Calculated properties

When an interstitial O2 molecule in amorphous Ga-Zn oxide (Ga:Zn = 2:1) (at a site beside a void where it rests at charge 0 as a triplet O2 molecule, with O bonded to no metal, and O bonded to no metal) is calculated with HISS (remark: a learned potential made the glass; not checked against measurements, and a related check on crystals missed; one site in one model), the (−2/0) level's depth below the conduction band minimum is 1.08 eV, the (−1/0) level's depth below the conduction band minimum is 0.58 eV and the (−2/−1) level's depth below the conduction band minimum is 1.59 eV. When a bilayer of HfSSe (S-Hf-Se from the bottom) on GaSe sliding from AbbA BcA to AbbA CaB stacking (sites lettered from the bottom, anions in capitals, strained to a common lattice) is calculated with r2SCAN+rVV10 (remark: not checked against measurements), the in-plane lattice constant is 3.720 Å, the in-plane strain εxx = εyy of the GaSe layer is -0.84 %, the biaxial strain of the HfSSe (S-Hf-Se from the bottom) layer is 0.89 %, the lone-HfSSe-layer potential step magnitude on this lattice is 0.071 V, the change in electrostatic potential difference across the slab (vacuum above minus vacuum below) is 29.9 mV and the switchable 2D polarization (half the absolute change in out-of-plane dipole moment per unit area) is 0.133 pC/m.